First-principles data

InPt₂Ca₂ [C2/c, No. 15]; r²SCAN; partial DOS of Ca 3d states at EF per eV and Ca atom: 0.18; partial DOS of Pt 5d states at EF per eV and Pt atom: 0.15; partial DOS of In 5s states at EF per eV and In atom: 0.030; partial DOS of In 5p states at EF per eV and In atom: 0.63
In₃Au₄Ag₂ [C2/m, No. 12]; r²SCAN; partial DOS of Ag 4d states at EF per eV and Ag atom: 0.043; partial DOS of Au 5d states at EF per eV and Au atom: 0.064; partial DOS of In 5s states at EF per eV and In atom: 0.098; partial DOS of In 5p states at EF per eV and In atom: 0.37